DFT results

Task: estimate the PBE+rVV10L+U result for a nanosheet of VCr$_3$O$_4$Br$_4$.
Answer: ionisation energy 6.1 eV

Q: What does DFT-PBEsol give for the (11$\bar{2}$0) facet of Cs$_2$HF in R$\bar{3}$m (8.6 Å thick film)?
A: The ionisation energy is 3.1 eV.

Q: What does PBE0@PBE give for the (11$\bar{2}$0) facet of BaAg$_2$S$_2$ in P$\bar{3}$m1 (6.5 Å thick film)?
A: The ionisation energy is 5.0 eV.

Q: What does DFT (LDA) give for a sheet of 4H-SnS2 in P63mc (4 layers) (remark: doubtful)?
A: The ionisation energy is 6.8 eV.
Experimentally, SnS2 (P-3m1) has an ionisation energy of 6.44 eV (single crystal, 300 K, slight surface contamination, possible band bending, XPS).

Q: What does DFT-r2SCAN give for the (110) surface of Sc4InN5 in I4/mmm (9.1 Å film)?
A: The ionisation energy is 3.9 eV.

Q: What does DFT-HSE06 give for a nanosheet of antimony(III) bromide (SbBr$_3$) in C2/m (4L)?
A: The ionisation energy is 7.1 eV.

Task: estimate the DFT-PBE result for a nanosheet of molybdenum(IV) selenide (MoSe$_2$).
Answer: ionisation energy 5.3 eV

Task: estimate the revPBE+D3(BJ) result for a nanosheet of Ga$_2$TeSe in P3m1 (2L).
Answer: ionisation energy 4.7 eV